DFT results

compound & symmetry & system & theory & result \\
\hline
trigonal Hg5ZnS4Te2 & P3m1, no. 156 & - & Stillinger-Weber (force field) & lowest ω_opt(Γ) (< 0 if imaginary) 22.72 cm-1 \\
cubic In2CaGe & Fm-3m, no. 225 & - & vdW-DF-C09 & lowest ω_opt(Γ) (< 0 if imaginary) 91.54 cm-1 \\
trigonal Rb2CuNiCl6 & P-3m1, no. 164 & - & MACE-MPA-0 (machine-learned potential) & lowest ω_opt(Γ) (< 0 if imaginary) -35.51 cm-1 \\
tetragonal ZrIrGa5 & P4/mmm, no. 123 & - & MACE-MPA-0 (machine-learned potential) & lowest ω_opt(Γ) (< 0 if imaginary) 71.39 cm-1 \\
triclinic C16H20S2 & P-1, no. 2 & at 2 GPa & r2SCAN+D3(BJ) & lowest ω_opt(Γ) (< 0 if imaginary) 62.70 cm-1 \\
CaSF6 & C2/m & - & PET-MAD-S 1.6 (machine-learned potential) & lowest ω_opt(Γ) (< 0 if imaginary) -146.2 cm-1 \\
rhombohedral Ca4CoSe5 & R-3m, no. 166 & - & MACE-MPA-0 (machine-learned potential) & lowest ω_opt(Γ) (< 0 if imaginary) 56.22 cm-1 \\
orthorhombic MgCoSn2 & Cmcm, no. 63 & - & PET-OMat-S (machine-learned potential) & lowest ω_opt(Γ) (< 0 if imaginary) 62.04 cm-1 \\
hexagonal MoFe5 & P-62m, no. 189 & - & EAM (force field) & lowest ω_opt(Γ) (< 0 if imaginary) 75.38 cm-1 \\
orthorhombic TaMnIrNi & Pmmm, no. 47 & - & PET-OMat-S (machine-learned potential) & lowest ω_opt(Γ) (< 0 if imaginary) 126.5 cm-1 \\
Ag2SiTe3 & Imm2 & - & DFT-HSE06 & lowest ω_opt(Γ) (< 0 if imaginary) 21.95 cm-1 \\
tetragonal TiCoAgAl & I-4m2, no. 119 & - & EAM (force field) & lowest ω_opt(Γ) (< 0 if imaginary) 139.8 cm-1 \\
tetragonal LaMnSiN & P4/nmm, no. 129 & - & DFT-PBEsol & lowest ω_opt(Γ) (< 0 if imaginary) 101.5 cm-1 \\
monoclinic LaInTeSe & Pm, no. 6 & - & PET-MAD-S 1.6 (machine-learned potential) & lowest ω_opt(Γ) (< 0 if imaginary) 42.37 cm-1 \\
rhombohedral MoCo5Al2 & R-3m, no. 166 & - & MACE-MPA-0 (machine-learned potential) & lowest ω_opt(Γ) (< 0 if imaginary) 89.20 cm-1 \\
triclinic C5H5BrNO4Re & P-1, no. 2 & at 2 GPa & HSE06+D3(BJ) & lowest ω_opt(Γ) (< 0 if imaginary) 27.04 cm-1 \\
CaInBr3 & R3m & - & PET-OMAD-S (machine-learned potential) & lowest ω_opt(Γ) (< 0 if imaginary) 14.89 cm-1 \\
Co3Fe & P63/mmc & - & EAM (force field) & lowest ω_opt(Γ) (< 0 if imaginary) 108.9 cm-1 \\
trigonal MgBeCd2Te4 & P3m1, no. 156 & - & PET-MAD-S 1.6 (machine-learned potential) & lowest ω_opt(Γ) (< 0 if imaginary) 24.60 cm-1 \\
Sc4CoCu2Ga & R-3m & - & PET-OMat-S (machine-learned potential) & lowest ω_opt(Γ) (< 0 if imaginary) 84.94 cm-1 \\
hexagonal SrPtO3 & P6322, no. 182 & - & r2SCAN+D3(BJ) & lowest ω_opt(Γ) (< 0 if imaginary) 51.02 cm-1; average ε∞ 4.327; static refractive index n(0) averaged over directions 2.080; birefringence (ne − no) 0.581 \\
tetragonal Co3Pd2Si5 & P4/mmm, no. 123 & - & DFT-PBEsol & lowest ω_opt(Γ) (< 0 if imaginary) 32.83 cm-1 \\
cubic Cs3RbBr4 & Im-3m, no. 229 & - & DFT-PBEsol & lowest ω_opt(Γ) (< 0 if imaginary) 32.57 cm-1; average ε∞ 3.135; static refractive index n(0) averaged over directions 1.770; birefringence (ne − no) 0.000 \\
Sr2Ni3O5 & Cmmm & - & PET-OMat-S (machine-learned potential) & lowest ω_opt(Γ) (< 0 if imaginary) 59.71 cm-1 \\
rhombohedral SnSi8C & R3m, no. 160 & - & MACE-MPA-0 (machine-learned potential) & lowest ω_opt(Γ) (< 0 if imaginary) 45.47 cm-1 \\
CsAuBr2 & P4/nmm & - & PBEsol+D3(BJ) & lowest ω_opt(Γ) (< 0 if imaginary) 19.96 cm-1 \\
β-InSe & - & - & PET-MAD-S 1.6+D3(BJ) (machine-learned potential) & lowest ω_opt(Γ) (< 0 if imaginary) 17.67 cm-1 \\
triclinic ZnAs2F12 & P-1, no. 2 & - & PET-MAD-S 1.6+D3(BJ) (machine-learned potential) & lowest ω_opt(Γ) (< 0 if imaginary) 70.34 cm-1 \\
monoclinic Co3Ni4Pt & P2/m, no. 10 & - & PET-OMat-S (machine-learned potential) & lowest ω_opt(Γ) (< 0 if imaginary) 121.7 cm-1 \\
Nb2Co3Ag2 & R3m & - & MACE-MPA-0 (machine-learned potential) & lowest ω_opt(Γ) (< 0 if imaginary) 35.12 cm-1 \\
rhombohedral Cu3AuS2 & R32, no. 155 & - & DFT-PBEsol & lowest ω_opt(Γ) (< 0 if imaginary) 49.95 cm-1; average ε∞ 11.98; static refractive index n(0) averaged over directions 3.462 \\
hexagonal Ba4Au4AsPBi2 & P-6m2, no. 187 & - & SevenNet-0 (machine-learned potential) & lowest ω_opt(Γ) (< 0 if imaginary) 19.93 cm-1 \\